N_{O} in β-Ga2O3 in C2/m, #12 (threefold (two tetrahedral Ga neighbors) O site, charge -1, no free-carrier scattering, averaged over directions) was studied in HSE06 (partly with r²SCAN force constants) + T-matrix and Boltzmann transport (remark: the same calculation in r2SCAN missed its lab check on dopants that give free carriers; the defect's scattering is probably a little low), where its critical defect concentration for a 10% drop in κ_L at 300 K equals 3.8e+20 cm⁻³.
MoOF adsorbed on Mo(110) was studied in detailed balance with unit sticking on r²SCAN+rVV10//rev-vdW-DF2 (remark: the same calculation in rev-vdW-DF2 missed its lab check on binding energies), where its log10 of the desorption rate constant in s⁻¹ at 200 °C equals -40.3, its log10 of the desorption rate constant in s⁻¹ at 300 °C equals -30.1 and its log10 of the desorption rate constant in s⁻¹ at 400 °C equals -23.0.
Within r²SCAN ΔSCF on r²SCAN+rVV10 geometries, a C atom (in CO; bonded to O, and to 3 W of the surface) of reacted Mo(CO)6 (split into C5MoO5 (on W) and CO (on W)) on bare (110)-oriented tungsten surface (coverage 0.88 per nm²) (remark: its lab check passed, but had no case like this; other products may be lower) is found to have a C 1s binding energy (referenced to the Fermi level, calibrated to one measured line) of 285.26 eV.
A Zn atom (bonded to 4 O; 2.72 Å from the defect) at an O vacancy holding one H (charge -1; as H on metal; the missing O was bonded to 1 In, 1 Ga and 1 Zn; nearest metals Ga at 1.8 Å, Zn at 2.1 Å, In at 2.3 Å, Zn at 2.9 Å and Zn at 3.2 Å) in amorphous InGaZnO4 of low density (5.24 g/cm³) was studied in r2SCAN (remark: such values missed their lab check; a learned potential made the glass; it may ionize in a larger cell; metals trap two of the electrons, and in HSE06 such forms are almost never as stable as charge +1; the sign means little, as η is near 1), where its C_Q (e²qQ/h) of ⁶⁷Zn equals -13.5 MHz and its EFG asymmetry parameter η equals 0.90.
the proton-coupled electron transfer [VOF(H2O)4]⁺ + e⁻ + H⁺ → [VF(OH)(H2O)4]⁺ in water was studied in ωB97M-V/C-PCM//B3LYP-D4 with no outer waters (remark: the same calculation in ωB97M-V/SMD missed its lab check), where its standard half-cell reduction potential versus SHE equals 0.65 V.
A C atom (bonded to H and 2 C; one of 5 alike) of intact adsorbed aniline on bare (111)-oriented copper surface (coverage 1.14 per nm²) was studied in r²SCAN on r²SCAN+rVV10 geometries, where its C Bader charge (ground state) equals -0.02 e, its net Bader charge of the core-ionized carbon atom, core-hole charge included equals -1.29 e, its extra electrons in the adsorbate's Bader volumes with the core hole relative to the ground state (overestimate of charge transfer) equals 0.64 and its max–min spread in initial-state C 1s chemical shifts among like atoms equals 0.27 eV.
the formation of MoO(NH2)(OH)* and H* from MoO(NH3)(OH)* on the Mo/N-terminated β-Mo2N(001) slab was studied in harmonic transition-state theory on r²SCAN+rVV10//rev-vdW-DF2 (remark: the same calculation in rev-vdW-DF2 missed its lab check on barriers; the barrier may be too low, as DFT didn't follow the whole path), where its log10(k_1/s⁻¹), forward step, T = 200 °C equals 1.5, its log10(k_1/s⁻¹), forward step, T = 300 °C equals 3.4, its log10(k_1/s⁻¹), forward step, T = 400 °C equals 4.7 and its log10 k_b (s⁻¹ per site, unit coverages) at 300 °C equals 0.1.
A C atom (in a molecule with no bond to the surface; bonded to 2 H, N and C; one of 4 alike) of intact adsorbed Hf(NEtMe)4 on α-cristobalite SiO2(101) with 4.9 single silanols per nm² (coverage 0.61 per nm²) was studied in r²SCAN on r²SCAN+rVV10 geometries (remark: at best metastable, as a reacted form is lower), where its C Bader charge (ground state) equals 0.42 e, its net Bader charge of the core-ionized carbon atom, core-hole charge included equals -0.73 e, its extra electrons in the adsorbate's Bader volumes with the core hole relative to the ground state (overestimate of charge transfer) equals 0.04 and its max–min spread in initial-state C 1s chemical shifts among like atoms equals 0.54 eV.
Within RPBE on r²SCAN geometries, W2C in P-31m is found to have a heat of formation (against diamond) of -0.05 eV/atom.
An O atom (bonded to 3 In; 1.80 Å from the defect) at interstitial H (charge +1; as a hydroxyl; nearest metals In at 2.6 Å, In at 2.6 Å, In at 2.9 Å, In at 3.0 Å and In at 3.2 Å) in amorphous In2O3 was studied in LAK on r²SCAN geometries (remark: such values missed their lab check; a learned potential made the glass; the sign means little, as η is near 1), where its NQCC C_Q for ¹⁷O equals 2.33 MHz.
An O atom (bonded to 2 Ga and 1 Zn; 3.42 Å from the defect) at an O vacancy (charge 0; the missing O was bonded to 1 Ga and 3 Zn; nearest metals Zn at 1.5 Å, Zn at 1.6 Å, Zn at 1.9 Å, Ga at 2.6 Å and Zn at 3.1 Å) in amorphous 1:3:6 indium-gallium-zinc oxide was studied in HSE06 on r²SCAN geometries (remark: such values missed their lab check; a learned potential made the glass; includes a lasting rearrangement of the glass), where its NQCC C_Q for ¹⁷O equals -4.65 MHz.
A Si dangling bond (backed by three Si, a centre of the Pb family) near the interface of Si4O5N2 on Si(001) (0.9 Å into the Si from interface 1, total charge +1, reaction: among the atoms of Si-H + H in a bond of the channel, a step that breaks Si-H and Si-H and forms Si-Si and H-H) was studied in HISS (remark: one path at one site in one model; a more direct path may be much lower; the H2 is bound to the site; the same calculation in HSE06 missed its lab check), where its relative energy of the transition state (zero: isolated neutral dangling bond + gaseous H2 + hole at the top of the Si valence band) equals 0.35 eV.